Calculated properties

| compound | case | method | remark | result |
|---|---|---|---|---|
| Ta/1H-MoS₂ free-standing monolayer with one S2 double vacancy, both S atoms of a column removed (one Ta atom) | as adsorbed, periodic sheet model with 79 atoms | r2SCAN+rVV10 | - | HOMO energy relative to the vacuum level on the atom's side -5.06 eV; lowest unoccupied molecular orbital (LUMO) energy with respect to the vacuum on the atom's side of the sheet -4.49 eV |
| rutile tin dioxide | defect pair of zinc substituting for tin and antimony substituting for tin, charge -1, atom: Sb with 6 O at 1.94 to 2.04 Å, part of the defect | PBEsol ΔSCF on r2SCAN geometries | such values missed their lab check, which had only other elements | Sb 3d core-level binding energy shift relative to substitutional Sb on the Sn site in charge state +1 -0.93 eV |
| reaction [In(NH₃)₅(H₂O)]³⁺ + NH₃ ⇌ [In(NH₃)₆]³⁺ + H₂O in aqueous solution | - | r2SCAN-D4/SMD//B3LYP-D4 with no outer waters | the same calculation in ωB97M-V/SMD missed its lab check; the method's mean absolute error on like measurements is 8.8 log units | log₁₀ K_bind (25 °C) 4.4 |
| H-transfer step from adsorbed CH₃CCH to the Rh(111) surface, CH₃CCH* → CH₃CC* + H* | - | r2SCAN+rVV10//rev-vdW-DF2 | the same calculation in rev-vdW-DF2 missed its lab check; the slab's lower magnetic state isn't used | activation barrier relative to the adsorbed reactant 0.95 eV; apparent activation energy relative to the gas-phase reactant -2.18 eV |
| gas-phase reaction Cu(hfac)(C2H4) → Cu(hfac) + C2H4 | hfac: hexafluoroacetylacetonato | a collision-limit estimate on PBE0-D3(BJ) | not checked against measurements | log10 of the upper-bound first-order rate constant (s⁻¹) in the high-pressure limit at 200 °C 0.0; log10 of the upper-bound first-order rate constant (s⁻¹) in the high-pressure limit at 300 °C 3.2; log10 of the upper-bound first-order rate constant (s⁻¹) in the high-pressure limit at 400 °C 5.4 |
| wurtzite ZnO alloyed with Li and Ga at 4.17% and 4.17% of the cation sites, respectively | zero stress, single Zn₄₄Li₂Ga₂O₄₈ SQS, lowest-energy unconstrained switching path found, 48 f.u. reversed | GGA-PBEsol | not checked against measurements | ferroelectric switching barrier 55.4 meV per formula unit |
| polar orthorhombic (Pca21) HfO2 with V on 3.12% of the cation sites and N on 1.56% of the anion sites | stress-free, one quasi-random Hf31VO63N cell | r²SCAN | not checked against measurements | ⟨ε∞⟩ 4.81 |
| dissociative electron capture by gaseous TaCl₅(CO) to form the TaCl₅⁻ anion and neutral CO | - | PBE0-D3(BJ)//ωB97X-D3(BJ) | not checked against measurements | thermodynamic threshold energy at 0 K -2.04 eV |